amorphous In-Ga oxide (In:Ga = 1:5), Ga atom (bonded to 5 O at 1.86 to 2.06 Å), defect-free, quenched sample 6
functional: HSE06 on r2SCAN geometries
remark: such values missed their lab check; a learned potential made the glass
⁷¹Ga NMR quadrupolar coupling parameter C_Q: 10.8 MHz

reaction 2 Al(CH3CH(CH2)CH3)3(g) + 1/2 [Cu(iPr-amd)]2(g) → CuAl(s) + Al(CH3CH(CH2)CH3)2(iPr-amd)(g) + 4 CH3C(CH2)CH3(g) + 2 H2(g), iPr-amd: N,N'-diisopropylacetamidinate
functional: rev-vdW-DF2
remark: this method missed its lab check, putting depositions too far uphill
reaction energy (electronic): 0.24 eV
Gibbs free energy of reaction at 200 °C and 1 bar partial pressure of each gas: -3.43 eV
Gibbs free energy of reaction at 300 °C and 1 bar partial pressure of each gas: -4.08 eV
Gibbs free energy of reaction at 400 °C and 1 bar partial pressure of each gas: -4.73 eV

Al8SbAs7 (space group F-43m), Mn on Al's site, an ordered alloy, on the 16e site with 3 As + 1 Sb neighbours at a mean 2.49 Å, with the pure elements as reservoirs
functional: rev-vdW-DF2 with HSE06 band edges
remark: not checked against measurements
formation energy (E_F = E_g/2): 1.52 eV
most stable charge state with the Fermi level at midgap: 0.00 e

amorphous Al2O3 on (-201) β-Ga2O3, O atom (bonded to 3 Ga at 1.87 to 1.99 Å; 2.9 Å from the defect's centre; 3.1 Å into the β-Ga2O3 from the interface) at an O vacancy (charge +2; 3.1 Å into the β-Ga2O3 from the interface) in a stack
functional: r2SCAN ΔSCF on HSE06 geometries
remark: atoms' shifts narrowly missed their lab check; one small model of the interface; the glass has partly ordered
O 1s core-level shift (CLS) referenced to the same atom in the defect-free cell: 0.93 eV

AlEt3 adsorbed on fluorinated β-Ga2O3(010), with 2.9 terminal F and 8.7 bridging F per nm², coverage 0.73 per nm², intact
functional: HSE06-D3//r2SCAN+rVV10
remark: not checked against measurements; partly dissociated, with a bond stretched by over 18%; counts from the monomer, though the vapour can be largely dimers; the surface is metastable, as it has a lower form; at best metastable, as a reacted form is lower in r2SCAN+rVV10; a bond of the surface opens
E_ad (negative values indicate attraction to the surface): -2.95 eV

O interstitial near the m-HfO2(001)/a-SiO2 interface, 0.1 Å into the amorphous SiO2 from interface 2, bonded to 2 Si at charge 0, bonded to 2 Si at charge -2, Fermi level at the VBM of monoclinic HfO2, against O2 molecules
functional: HSE06
remark: one site in one model; the defect moves or rebonds away from this site; not checked against measurements
formation energy of the defect with charge q = 0: 1.68 eV

the gas-phase abstraction Al(N(CH3)2)3 + Br → Al(CH3NCH2)(N(CH3)2)2 + HBr
functional: PBE0-D3(BJ)//ωB97X-D3(BJ)
enthalpy change of the reaction at 298 K: 6.7 kJ mol⁻¹

amorphous SiOCN containing 11 atomic percent hydrogen (modeled as Si40O40N18C10H14), reaction Si-N + H2S → Si-SH + H-N of one molecule with one Si-N bond, attack at Si bearing 2 O and 2 N, one 1.81 Å bond chosen as representative, leaving N attached to 3 Si with its other bonds 106° and 127° from it
functional: PBE0-D3(BJ) on r2SCAN+rVV10 geometries
remark: not checked against measurements; the glass is a bond-switching model
encounter complex energy relative to the infinitely separated molecule and glass: -0.45 eV